Simulation summary

With DFT-HSE06, we obtain for ScAuSn [P-62m] (remark: doubtful: it includes the strain energy of another functional's geometry) a ΔH_f of -0.67 eV per atom.
With DFT-PBEsol, we obtain for V2C [Pnma, orthorhombic] a ΔH_f of -0.52 eV per atom. Experiment gives V2C (phase not stated) a formation enthalpy of -146 kJ/mol (298 K).
With DFT (LDA), we obtain for ordered Mg0.4Hg0.6Te [I-4m2, tetragonal] a ΔH_f of -0.39 eV per atom.
Calculations on OsP [Pnma] with DFT-r2SCAN yield a ΔH_f of -0.23 eV per atom.
Calculations on InPbTe2 [P4/mmm, tetragonal] with DFT-PBEsol yield a ΔH_f of -0.30 eV per atom.
With DFT-PBEsol, we obtain for Heusler ZrRh2Sn a ΔH_f of -0.78 eV per atom.
With DFT-r2SCAN, we obtain for Al4B3P7 [Imm2] a ΔH_f of -0.42 eV per atom.
With DFT-r2SCAN, we obtain for Cd4SnS5 [R-3m] a ΔH_f of -0.65 eV per atom.
With DFT-PBEsol, we obtain for Ti6Ga2C [Fm-3m] a ΔH_f of -0.49 eV per atom.
Calculations on Ca2Pt4AgSb3 [P-4m2, tetragonal] with r2SCAN+rVV10 (remark: doubtful: it includes the strain energy of another functional's geometry) yield a ΔH_f of -0.71 eV per atom.
With PET-OMat-S+D3(BJ) (machine-learned potential), we obtain for ordered LaInSe0.5S2.5 [Cm, monoclinic] a ΔH_f of -1.34 eV per atom.
Calculations on Au2InBi [P4/mmm, tetragonal] with DFT-PBEsol yield a ΔH_f of -0.05 eV per atom.